First-principles data

We ran LDA on the (100) surface of RhCo intermetallic [I4_1/amd] (film 3.6 angstroms in thickness) and found that its N(E) within ~0.2 eV of EF is 1.927 states/eV per atom, its spin polarization near EF is -23.15 % and its highest spin magnetic moment among all atomic sites is 1.879 Bohr magnetons. We ran r²SCAN on the (110) surface of MnNiN2 (manganese nickel nitride) [I-42d] (film 6.0 angstroms in thickness) and found that its E_vac − EF is 5.03 eV. We ran GGA-PBEsol on the (11-20) surface of Au5In2Sb2 [P-3m1] (8.2 Å film) and found that its N(E) within ~0.2 eV of EF is 0.455 states/eV per atom. When MnNiSe2 [P-3m1] is calculated with r²SCAN (remark: doubtful: the cell may not be fully relaxed), the cell length a is 3.727 Å and the lattice parameter c is 5.924 Å. When tantalum substituting for titanium (Ta_{Ti}) in Ti3Cu intermetallic [Pm-3m] (1/24 substitution) is calculated with AM05 (remark: doubtful: it includes the strain energy of another functional's geometry), the substitution energy E_sub is 0.12 eV. When a neutral Ni vacancy in Co2NiAl [P4/mmm] (32-atom cell) is calculated with r²SCAN, the N(E) within ~0.4 eV of EF is 0.698 states/eV per atom, the spin polarization near EF is -55.85 %, the total spin moment ms of the cell is 25.2 Bohr magnetons and the highest spin magnetic moment among all atomic sites is 1.708 Bohr magnetons. We ran rev-vdW-DF2 on Sb substituting for V in WVS2Te2 [P-6m2] (1 in 4) and found that its N(E) within ~0.4 eV of EF is 0.533 states/eV per atom, its spin polarization near EF is 0.89 %, its total spin moment ms of the cell is 2.598 Bohr magnetons and its highest spin magnetic moment among all atomic sites is 0.879 Bohr magnetons. When Ir3Ni7 intermetallic [C2/m] is calculated with GGA-PBEsol, the N(E) within ~0.2 eV of EF is 1.776 states/eV per atom, the Voigt–Reuss–Hill shear modulus is 121.9 GPa, the E_VRH is 319.2 GPa, the Poisson's ratio (Voigt–Reuss–Hill average) is 0.310, the aggregate compressional wave velocity VP is 5.576 km/s and the shear sound speed (polycrystalline) is 2.928 km/s. When zinc substituting for platinum (Zn_{Pt}) (5-fold site) in CaPt2GaSi (calcium platinum gallium silicide) [Cmme] (1/12 substitution) is calculated with r2SCAN-L (remark: doubtful: the cells may differ in a second way, such as a distortion that only some of them made, so their differences needn't come from the stated change), the N(E) within ~0.4 eV of EF is 0.424 states/eV per atom. We ran PBEsol+DMFT on YMn2Ga2C (yttrium manganese gallium carbide) [P4/mmm] and found that its largest persistent d-electron local moment in the paramagnet is 1.359 Bohr magnetons and its largest instantaneous d-electron local moment is 2.360 Bohr magnetons. We ran GGA-PBEsol on Cd2TiO4 (cadmium titanium oxide) [P4_322] and found that its energy at which optical absorption first reaches 10 per micrometre is 2.797 eV, its R(589 nm) is 21.30 %, its refractive index n (λ = 589 nm) is 2.714, its k (589 nm) is 0.017, its refractive index n (λ = 193 nm) is 1.995 and its k (193 nm) is 1.136. When lead substituting for gold (Pb_{Au}) in purple plague (AuAl2) [Fm-3m] (1/16 substitution) is calculated with r2SCAN+rVV10 (remark: doubtful), the N(E) within ~0.4 eV of EF is 0.279 states/eV per atom. When Ag2CuSiS4 [I-4] is calculated with LDA (remark: doubtful: the average over energy may be far from the value at the Fermi level itself, and can even change the other way), the N(E) within ~0.4 eV of EF is 0.556 states/eV per atom. When a (001) film of RhPt2Bi4 (about 12 Å thick (on the ordered crystal's own axes)) is calculated with GGA-PBEsol, the cell length a is 4.157 Å, the lattice constant b is 13.15 Å, the average distance from each atom to its closest neighbor is 2.693 Å and the thickness d from the bottommost to the topmost atom is 11.23 Å. We ran GGA-PBEsol on Lu2TlF7 (lutetium thallium fluoride) [Cmmm] and found that its formation energy from the elements is -3.59 eV per atom. We ran r²SCAN on CdSnZn2Te4 (cadmium tin zinc telluride) [C2/m] and found that its cell length a is 14.07 Å, its lattice constant b is 4.217 Å, its lattice parameter c is 7.263 Å, its density is 6.826 g cm⁻³, its average distance from each atom to its closest neighbor is 2.918 Å and its angle β between the conventional lattice vectors a and c is 100.0 deg.